{"compound": "C_Ni in NiSi(111) (Ni/Si-terminated, site depth 0.5 Å)", "system": "C relaxes to an off-site position, axes chosen so that b < a < c", "method": "RPBE on rescaled rev-vdW-DF2 geometries", "remark": "the same calculation in rev-vdW-DF2 missed its lab check on pure metals", "formation energy of substitutional C from gaseous CH4, yielding 2 H2(g) and ferromagnetic bulk Ni [eV]": 3.48, "E_seg (vs. equivalent site 4.0 Å deep, negative when this site is preferred) [eV]": -0.89}
{"compound": "low-density a-InGaZnO4 (ρ = 5.24 g/cm³)", "system": "O atom (bonded to 1 In, 1 Ga and 1 Zn at 1.79 to 2.11 Å), quenched, defect-free, sample ID 7", "method": "DFT (r2SCAN)", "remark": "such values missed their lab check; a learned potential made the glass", "¹⁷O quadrupolar coupling constant C_Q [MHz]": 5.61, "EFG asymmetry parameter η": 0.38}
{"compound": "α-Al2O3", "space_group": "R-3c", "system": "S on O's site, neutral, 1e20 defects/cm³", "method": "HSE06 (partly with r2SCAN force constants) + T-matrix and Boltzmann transport", "remark": "the same calculation in r2SCAN missed its lab check", "in-plane (⊥ c) lattice thermal conductivity at 300 K [W/(m·K)]": 31.5, "lattice thermal conductivity along the c axis at 300 K [W/(m·K)]": 32.9}
{"compound": "free-standing (111) slab of polar orthorhombic (Pca21) Hf0.5Zr0.5O2 with 8 cation layers", "system": "polar axis: c, ordering: alternate Hf and Zr planes, adsorbates per 45 Å²: 1 OH⁻ on positive face, 1 H⁺ on negative face", "method": "r2SCAN+rVV10", "remark": "not checked against measurements", "mean Bader charge of the cations in cation layer 7 from the face the polarization points toward [e]": 2.68, "mean Bader charge of the cations in cation layer 8 from the face the polarization points toward [e]": 2.65}
{"compound": "amorphous SiO2 with 4.1 OH/nm²", "system": "reaction phenol → OPh* + H* (by O-H scission, opening one of the surface's Si-O bonds), cell footprint 1.45 nm²", "method": "r2SCAN+rVV10", "remark": "this method missed its lab check on barriers; a lower path may exist; one patch of a glass that a learned potential made; the adsorbed and transition states count from slightly different forms of the surface; the slab has a lower form", "activation energy from the adsorbed state [eV]": 1.61}
{"compound": "hydroxyl-covered monoclinic HfO2(-111) with OH densities of 2.3 nm⁻² (terminal) and 2.3 nm⁻² (bridging)", "system": "C atom (in C5H13O2Si; bonded to 3 H and O; one of 2 alike) of the adsorbed product of the step O-H* + Si(nPr)(OMe)3 → O-Si(nPr)(OMe)2* + MeOH, adsorption density 0.76 nm⁻²", "method": "HSE06 ΔSCF on r2SCAN+rVV10 geometries", "remark": "not checked against measurements; the product may have lower forms", "core-level C 1s binding-energy shift (relative to C bonded to 3 H and O in gaseous Si(nPr)(OMe)3) [eV]": -0.98}
{"compound": "reaction Ru(EtCp)(dmpd)* → Ru(CH3C(CH2)CHC(CH2)CH2)(EtCp)* + H* on Ru(10-15)", "system": "dmpd: 2,4-dimethylpentadienyl", "method": "optB88-vdW//rev-vdW-DF2", "remark": "the same calculation in rev-vdW-DF2 missed its lab check; the barrier may be far too high, as the path may not begin at the reactant's lowest pose", "E_TS − E_IS, with the adsorbed reactant as initial state [eV]": 1.20, "apparent activation energy relative to the gas-phase reactant [eV]": -2.97}
{"compound": "a shorted capacitor of wurtzite AlN (0001) between Nb(110) electrodes", "system": "8 cation planes thick, bcc Nb strained to fit the film, abrupt single-domain model", "method": "r2SCAN+rVV10", "remark": "not checked against measurements", "through-thickness electric field in the film (positive along P, negative against it) [MV/cm]": 3.2}
{"compound": "pair of neutral Ag and Os atoms in vacuum", "system": "ΔE = E_pair − ΣE_atom, lowest electronic state identified", "method": "scalar-relativistic LDA", "remark": "not checked against measurements", "V(r = 0.4 Å) [eV]": 7953.5, "V(r = 0.45 Å) [eV]": 5498.3, "V(r = 0.5 Å) [eV]": 3903.6, "V(r = 0.6 Å) [eV]": 2121.1, "V(r = 0.7 Å) [eV]": 1212.6, "V(r = 0.8 Å) [eV]": 704.8}
{"compound": "the gas-phase protolysis SiH2Cl2 + CH3CH(CH3)OH → SiHCl2OCH(CH3)2 + H2", "method": "transition-state theory with Eckart tunneling on PBE0-D3(BJ)//ωB97X-D3(BJ)", "remark": "the same calculation in ωB97M-V missed its lab check on rates", "log10 of the high-pressure-limit rate constant (cm³ molecule⁻¹ s⁻¹) at 100 °C": -28.3, "log10 of the high-pressure-limit rate constant (cm³ molecule⁻¹ s⁻¹) at 200 °C": -25.7, "log10 of the high-pressure-limit rate constant (cm³ molecule⁻¹ s⁻¹) at 300 °C": -23.9, "log10 of the high-pressure-limit rate constant (cm³ molecule⁻¹ s⁻¹) at 400 °C": -22.6}
{"compound": "hydrogenated amorphous silicon, with 10% H (modelled as H12Si108)", "system": "reaction Si-H + H2O → Si-OH + H2 of one molecule with one Si-H bond, at one 1.5 Å bond picked as typical, with the attacked Si bonded to 2 H and 2 Si, and the leaving H to 1 Si", "method": "r2SCAN on r2SCAN+rVV10 geometries", "remark": "barely checked against measurements; a learned potential made the glass; some cells of the glass have a lower form; probably about 0.2 eV too low, to judge by coupled cluster on molecules", "energy of the activated complex relative to the free gas and the bare glass [eV]": 1.52}
{"compound": "the reaction 2 Ru(EtCp)2(g) + 3 SiH2I2(g) → Ru2Si3(s) + 4 cyclo[C(CHCH3)CHCHCHCH](g) + 5 H2(g) + 3 I2(g)", "method": "r2SCAN+rVV10//rev-vdW-DF2", "remark": "this method missed its lab check, putting depositions too far uphill", "reaction energy (electronic) [eV]": 6.50, "thermodynamic driving force as ΔG of reaction at 200 °C, each gas at 1 bar [eV]": 1.16, "thermodynamic driving force as ΔG of reaction at 300 °C, each gas at 1 bar [eV]": 0.21, "thermodynamic driving force as ΔG of reaction at 400 °C, each gas at 1 bar [eV]": -0.75}